Computed values

Q: What does vdW-DF3-opt2 give for ScHfAu<sub>2</sub> intermetallic (#225)?
A: The E<sub>f</sub> is -0.6 eV atom⁻¹.